an O vacancy near the interface of HfO2/SiO2 on Si(001), 2.3 Å into the amorphous SiO2 from interface 3, the second interface of SiO2 with HfO2, at a site bonded to 2 Si by TASK (remark: one site in one model; includes a wider rearrangement of the stack; not converged with the cell's size; the same calculation in HSE06 missed its lab check) => effective correlation energy U (charge +1) -1.73 eV
wurtzite zinc oxide [P6_3mc], Li–S defect pair (Li_Zn–S_O), charge 0, spin 1/2, about Cs symmetry, nucleus: Zn with 3 O at 1.94 to 1.95 Å and 1 S at 2.28 Å, 2.28 Å from the atom with the most spin, mean of 2 alike by PBEsol on HSE06 geometries (remark: this charge is never the stable one) => quadrupole coupling eQVzz/h of ⁶⁷Zn 13.2 MHz, net spin on the atom (in its Voronoi cell) 0.015 electrons
gaseous LuBr3, name: lutetium tribromide by G0W0@ωB97X-D3(BJ)//ωB97X-D3(BJ) (remark: not checked against measurements) => binding energy of occupied level 1 (counted from the highest, with levels of like energy grouped) 10.7 eV, binding energy of occupied level 2 (counted from the highest, with levels of like energy grouped) 11.2 eV, binding energy of occupied level 3 (counted from the highest, with levels of like energy grouped) 11.8 eV, binding energy of occupied level 4 (counted from the highest, with levels of like energy grouped) 12.7 eV, binding energy of occupied level 5 (counted from the highest, with levels of like energy grouped) 17.7 eV, binding energy of occupied level 6 (counted from the highest, with levels of like energy grouped) 23.4 eV
a-InGaO (In:Ga = 1:2), In atom (bonded to 6 O at 2.05 to 2.51 Å), quenched structure 3, no defects by r²SCAN with semicore states (remark: such values missed their lab check, which had only other elements; a learned potential made the glass) => quadrupole coupling C_Q of ¹¹⁵In 369 MHz